DFT-r2SCAN predicts that the (100) surface of CaLu2O4 (Pnma) has a specific surface energy of 1.21 J/m^2.
DFT-r2SCAN predicts that the (131) surface of Ti4NiC2 (Cmcm) (no spin) has a specific surface energy of 2.34 J/m^2.
DFT-r2SCAN gives the (100) surface of Hg$_3$BeSe$_4$ (P$\bar{4}$3m) a specific surface energy of 0.18 J/m^2.
r2SCAN+rVV10 predicts that the (015) surface of ZrSnSe$_4$ (Imm2) has a specific surface energy of 0.27 J/m^2.
DFT-r2SCAN gives the (110) surface of PrZnGa$_3$ (I4mm) a specific surface energy of 0.89 J/m^2.
DFT-r2SCAN predicts that the (110) surface of Ca$_2$PbGe$_2$ (P4/mbm) has a specific surface energy of 0.64 J/m^2.
DFT-r2SCAN gives the (110) surface of Sc$_6$Ir$_2$O (P2$_1$/c) a specific surface energy of 1.48 J/m^2.
DFT-r2SCAN gives the (111) surface of VIr$_3$ (Pm$\bar{3}$m) a specific surface energy of 2.75 J/m^2.
DFT-r2SCAN gives the (10-10) surface of OsAl3 (P63/mmc) a specific surface energy of 1.65 J/m^2.
DFT-r2SCAN predicts that the (20-23) surface of YPt2In (P63/mmc) has a specific surface energy of 1.33 J/m^2.
DFT-r2SCAN predicts that the (10$\bar{1}$) surface of Li$_4$Sn$_3$V$_5$O$_{16}$ (P1) (remark: may be polar) has a specific surface energy of 0.63 J/m^2.
r2SCAN+rVV10 gives the (103) surface of MgIn$_2$Bi (P4/mmm) a specific surface energy of 0.40 J/m^2.
r2SCAN+rVV10 gives the (116) surface of chalcopyrite GaSb$_{0.5}$As$_{0.5}$ a specific surface energy of 0.87 J/m^2.
DFT-r2SCAN predicts that the (10$\bar{1}$1) surface of skutterudite Sn$_3$Ir$_2$S$_3$ has a specific surface energy of 1.09 J/m^2.
r2SCAN+rVV10 predicts that the (100) surface of Ga$_5$As$_3$S$_3$ (Pmm2) has a specific surface energy of 0.70 J/m^2.
DFT-r2SCAN gives the (100) surface of Y2NiIn8 (P4/mmm) (no spin) a specific surface energy of 0.84 J/m^2.
r2SCAN+rVV10 predicts that the (221) surface of CaIn (Pm$\bar{3}$m) (remark: perhaps lowered by a distortion) has a specific surface energy of 0.91 J/m^2.
r2SCAN+rVV10 predicts that the (0001) surface of PrNHCl (P6$_3$mc) (remark: may be polar) has a specific surface energy of 0.86 J/m^2.
r2SCAN+rVV10 gives the (0001) surface of Y$_2$In$_2$Se$_5$ (P3m1) a specific surface energy of 0.14 J/m^2.
DFT-r2SCAN gives the (110) surface of Zr$_3$O$_3$N$_2$ (Cmcm) a specific surface energy of 1.10 J/m^2.
DFT-r2SCAN predicts that the (010) surface of ScTa(PO$_4$)$_2$(SO$_4$) (Cc) has a specific surface energy of 1.09 J/m^2.
DFT-r2SCAN predicts that the (01$\bar{1}$) surface of CuNi$_3$O$_6$ (P$\bar{1}$) has a specific surface energy of 1.18 J/m^2.
DFT-PBEsol gives the (301) surface of La4SnBi2 (I-42d) a specific surface energy of 0.88 J/m^2.
DFT-r2SCAN gives the (010) surface of HoPt$_4$ (Cmmm) a specific surface energy of 1.78 J/m^2.
r2SCAN+rVV10 predicts that the (103) surface of FeCo$_3$Al$_2$ (P4/mmm) has a specific surface energy of 2.73 J/m^2.
DFT-r2SCAN gives the (02$\bar{1}$) surface of Mn$_4$Al$_{11}$ (P$\bar{1}$) a specific surface energy of 1.54 J/m^2.
DFT-PBEsol gives the (001) surface of ordered In$_{0.5}$Ga$_{0.5}$Bi (P$\bar{4}$m2) a specific surface energy of 0.29 J/m^2.
DFT-r2SCAN gives the (100) surface of pyrite-type magnesium ditelluride (Pa$\bar{3}$) a specific surface energy of 0.28 J/m^2.
r2SCAN+rVV10 predicts that the (101) surface of ZnIn$_2$GeAs$_4$ (I$\bar{4}$2m) has a specific surface energy of 0.82 J/m^2.
DFT-r2SCAN gives the (331) surface of Ho$_4$RhIn (F$\bar{4}$3m) a specific surface energy of 1.24 J/m^2.
DFT-r2SCAN predicts that the (102) surface of ZrFe$_3$Ge$_2$ (Pmmn) has a specific surface energy of 1.83 J/m^2.
r2SCAN+rVV10 gives the (112) surface of CaLa$_2$Se$_4$ (I$\bar{4}$2d) a specific surface energy of 0.77 J/m^2.